Computed values

We ran DFT (r2SCAN) on Rh1 Ta1 [P4/mmm] and found that its mean imaginary part of the interband dielectric function from 800 to 2500 nm is 20.